Simulation summary

DFT (PBEsol) predicts that MnZn3 [P4/mmm] (+1.6% biaxial strain in the (001) plane, other dimensions held) has a magnetic moment of 0.00 μB/atom.